Computed values

Formula, Case, Functional, Remark, Result
interstitial O near the interface of amorphous HfO2 on amorphous SiO2, "6.0 Å into the amorphous HfO2 from interface 1, bonded to 2 O at charge +2, bonded to 3 Hf at charge -2", r2SCAN, one site in one model; a metastable level in HSE06; includes a wider rearrangement of the stack; the defect moves or rebonds away from this site; not converged with the cell's size; its depth differs with its charge; the same calculation in HSE06 missed its lab check, thermodynamic charge-state transition energy (+1/-2) measured from the valence band top of amorphous HfO2 0.64 eV; thermodynamic charge-state transition energy (0/-1) measured from the valence band top of amorphous HfO2 0.76 eV; thermodynamic charge-state transition energy (-1/-2) measured from the valence band top of amorphous HfO2 0.51 eV
H interstitial near the amorphous HfO2/amorphous Al2O3 interface, "1.9 Å into the amorphous Al2O3 from interface 1, bonded to 1 O at charge +1, bonded to 2 Al at charge -1", HSE06, "one site in one model; a metastable level; the H stays a proton, with its electrons on the stack's own atoms; not converged with the cell's size; this method missed its lab check", "thermodynamic charge-state transition energy (0/-1) measured from the valence band top of amorphous HfO2 2.41 eV; trap depth below the conduction band of amorphous HfO2, 0/-1 transition 3.14 eV; thermodynamic charge-state transition energy (0/-1) measured from the valence band top of amorphous Al2O3 2.49 eV; trap depth below the conduction band of amorphous Al2O3, 0/-1 transition 2.94 eV"